First-principles data

Q: What does r2SCAN give for an O atom (bonded to 1 In, 1 Ga and 1 Zn; to 1 In and 1 Ga without the defect; 3.05 Å from the defect) at an O vacancy (charge 0; the missing O was bonded to 2 In, 1 Ga and 1 Zn; nearest metals Ga at 1.5 Å, Zn at 1.8 Å, In at 2.0 Å, In at 2.5 Å and Zn at 3.3 Å) in InGaZnO$_4$ quenched into the amorphous state at 3 K ps⁻¹ (remark: such values missed their lab check; a learned potential made the glass)?
A: The quadrupole coupling C_Q of ¹⁷O is 3.57 MHz and the field-gradient asymmetry η is 0.75.